DFT-HSE06 predicts that the (101) facet of La₄YSn₃ (I4/mcm) (8.3 Å thick) (remark: doubtful: it includes the strain energy of another functional's geometry) has a surface energy γ of 0.90 J m-2.
EAM (force field) gives the (100) facet of AgCu₉ (Cmmm) (7.3 Å thick) a surface energy γ of 1.26 J m-2.
HSE03 gives the (11-20) surface of Hf4C2SiGe (P-6m2) (4.9 Å film) (remark: doubtful: it includes the strain energy of another functional's geometry) a surface energy γ of 2.37 J m-2.
DFT (LDA) gives the (100) surface of K2NiF4-type Ca2SiO4 (I4/mmm) (8.9 Å film) (remark: doubtful: it includes the strain energy of another functional's geometry) a surface energy γ of 1.62 J m-2.
WC predicts that the (100) surface of Ba2ScO4 (I4/mmm) (4.1 Å film) (remark: doubtful: it includes the strain energy of another functional's geometry) has a surface energy γ of 0.78 J m-2.
HISS gives the (101̄0) facet of Mg₃Y₃Cu₂Ga (P6̄2m) (19.3 Å thick) (remark: doubtful: it includes the strain energy of another functional's geometry) a surface energy γ of 1.27 J m-2.
DFT-HSE06 gives the (11-20) surface of SrMgZn2Si2 (P-3m1) (4.2 Å film) (remark: doubtful: it includes the strain energy of another functional's geometry) a surface energy γ of 0.79 J m-2.
MACE-MPA-0 (machine-learned potential) predicts that the (11-20) surface of BaPtZn (P-6m2) (4.4 Å film) has a surface energy γ of 0.56 J m-2.
AM05 gives the (100) facet of Ga₄NPAs₂ (I4̄2m) (13.3 Å thick) (remark: doubtful: it includes the strain energy of another functional's geometry) a surface energy γ of 1.15 J m-2.
DFT-PBEsol gives the (110) facet of MgGa₂GeO₆ (C2/c) (12.9 Å thick) a surface energy γ of 1.01 J m-2.
DFT-PBEsol predicts that the (11-20) surface of BaTiSe3 (P3m1) (9.0 Å film) has a surface energy γ of 0.06 J m-2.
DFT-PBEsol gives the (100) facet of YbFe₄Ge₂ (P4₂/mnm) (10.6 Å thick) a surface energy γ of 1.94 J m-2.
DFT (LDA) predicts that the (100) facet of InGaSSe (Pmn2₁) (11.7 Å thick) (remark: doubtful: it includes the strain energy of another functional's geometry) has a surface energy γ of 0.63 J m-2.
DFT-r2SCAN predicts that the (010) facet of AgGa₂Al₃ (C2/m) (8.7 Å thick) has a surface energy γ of 0.75 J m-2.
DFT-HSE06 predicts that the (110) surface of PtNiGa (C2/m) (10.2 Å film) (remark: doubtful: it includes the strain energy of another functional's geometry) has a surface energy γ of 1.98 J m-2.
HISS predicts that the (100) surface of Pb4CdTe5 (C2/m) (3.9 Å film) (remark: doubtful: it includes the strain energy of another functional's geometry) has a surface energy γ of 0.32 J m-2.
DFT-PBEsol predicts that the (100) surface of ScAsS (P4/nmm) (9.1 Å film) has a surface energy γ of 1.05 J m-2.
DFT (LDA) gives the (010) facet of Ti₆CoCu₅ (Cmm2) (6.5 Å thick) (remark: doubtful: it includes the strain energy of another functional's geometry) a surface energy γ of 1.97 J m-2.
MEAM (force field) gives the (100) facet of Mn₃Co (I4/mmm) (5.2 Å thick) a surface energy γ of 1.72 J m-2.
MS0 predicts that the (110) facet of TaPt (Pmma) (9.5 Å thick) (remark: doubtful: it includes the strain energy of another functional's geometry) has a surface energy γ of 2.70 J m-2.
MACE-MPA-0 (machine-learned potential) gives the (100) surface of V2Ni3 (Cmcm) (19.0 Å film) a surface energy γ of 2.31 J m-2.
DFT-HSE06 gives the (110) facet of AuAgCu₂ (Pmmm) (6.6 Å thick) (remark: doubtful: it includes the strain energy of another functional's geometry) a surface energy γ of 0.98 J m-2.
DFT-HSE06 gives the (010) surface of CsRb2LaF6 (C2/m) (14.0 Å film) a surface energy γ of 0.18 J m-2.
DFT-HSE06 gives the (111) surface of NbW (Fd-3m) (11.1 Å film) (remark: doubtful: it includes the strain energy of another functional's geometry) a surface energy γ of 3.24 J m-2.
DFT (LDA) predicts that the (110) facet of VN (vanadium nitride) (I4₁md) (4.7 Å thick) (remark: doubtful: it includes the strain energy of another functional's geometry) has a surface energy γ of 3.84 J m-2.
DFT-r2SCAN predicts that the (112̄0) facet of SrBi₂O₆ (P3̄1m) (11.2 Å thick) has a surface energy γ of 1.07 J m-2.
r2SCAN+SOC gives the (010) facet of CsTlCu₂Cl₄ (I222) (7.9 Å thick) (remark: doubtful: it includes the strain energy of another functional's geometry) a surface energy γ of 0.11 J m-2.
DFT-HSE06 gives the (001) surface of Ru2CoAl2 (I4/mmm) (21.1 Å film) (remark: doubtful: it includes the strain energy of another functional's geometry) a surface energy γ of 1.27 J m-2.
r2SCAN+SOC gives the (001) facet of Zr₈Au (I4/mmm) (8.4 Å thick) (remark: doubtful: it includes the strain energy of another functional's geometry) a surface energy γ of 1.51 J m-2.
MACE-MPA-0 (machine-learned potential) predicts that the (001) facet of Nb₃WMo₈ (Immm) (14.2 Å thick) has a surface energy γ of 3.49 J m-2.
DFT-r2SCAN predicts that the (110) facet of RhPdZnGa (P4mm) (8.6 Å thick) has a surface energy γ of 1.38 J m-2.
DFT-HSE06 gives the (112̄0) facet of MgLa₂HfO₆ (R3̄) (11.4 Å thick) (remark: doubtful: the reference from which the result counts may be unsound) a surface energy γ of 1.09 J m-2.